PBEsol run on Ga2AlB5N8 (R3m) finished: formation energy = -0.8 eV per atom
HSE06 run on NbIr8 (I4/mmm) (remark: doubtful: it includes the strain energy of another functional's geometry) finished: formation energy = -0.3 eV per atom
PBEsol run on ZrV3Mo2Ge4 (Amm2) finished: formation energy = -0.3 eV per atom
mBEEF run on TaMoO4 (I41md) (remark: doubtful: it includes the strain energy of another functional's geometry) finished: formation energy = -2.4 eV per atom
PBEsol run on BaCaCdSb2 (Cmc2_1) finished: formation energy = -0.9 eV per atom
PBEsol run on VNiSi (Pnma) finished: formation energy = -0.6 eV per atom
PBEsol run on ordered PbS0.6Te0.4 (R-3m) finished: formation energy = -0.5 eV per atom
PBEsol run on Nb2Pt2Ag3Pd5 (Cm) finished: formation energy = -0.3 eV per atom
MS-B86bl run on Ag8Sn (I4/mmm) (remark: doubtful: it includes the strain energy of another functional's geometry) finished: formation energy = 0.0 eV per atom
PBEsol run on Ti2CuAl (P21/m) finished: formation energy = -0.2 eV per atom
r2SCAN+rVV10 run on MnPdPt4 (C2/m) (remark: not the ground state) finished: formation energy = -0.3 eV per atom
HSE06 run on barium zincate (Pna2_1) finished: formation energy = -2.0 eV per atom
r2SCAN run on Ti3WNi2 (P4/mmm) finished: formation energy = -0.2 eV per atom
optB88-vdW run on Ag2HPS4 (P1) (remark: doubtful: it includes the strain energy of another functional's geometry) finished: formation energy = -0.3 eV per atom
r2SCAN run on Ca4In2Ga2P3N (I4mm) finished: formation energy = -0.8 eV per atom
revTPSS run on ordered MgSe0.5Te0.5 (R3m) (remark: doubtful: it includes the strain energy of another functional's geometry) finished: formation energy = -1.1 eV per atom
r2SCAN run on Cs2MgBr4 (I4/mmm) finished: formation energy = -2.0 eV per atom
PET-OMAD-S (machine-learned potential) run on TiMo2S3Se3 (Cm) (remark: doubtful: it includes the strain energy of another functional's geometry) finished: formation energy = -0.9 eV per atom
optPBE-vdW run on CdZn2STeSe (I2_12_12_1) (remark: doubtful: it includes the strain energy of another functional's geometry) finished: formation energy = -0.5 eV per atom
r2SCAN+rVV10 run on Mg2CoBr6 (P-31m), isolated sheet, 1L finished: formation energy = -1.5 eV per atom
PBEsol run on ordered PbSe0.5Te0.5 (Imma) finished: formation energy = -0.5 eV per atom
PET-OMat-S (machine-learned potential) run on HfZrCoNi (Amm2) finished: formation energy = -0.4 eV per atom
PET-OMat-S (machine-learned potential) run on Sc3Ru2Cu (P4/mmm) finished: formation energy = -0.5 eV per atom
PBEsol run on AuCuGe4P4 (P2/c) finished: formation energy = 0.1 eV per atom